Computed values

- Sc₄Cu₄Hf₄AsS₁₅ (space group Pm, No. 6): r2SCAN+SOC calculated occupied-unoccupied gap 0.000 eV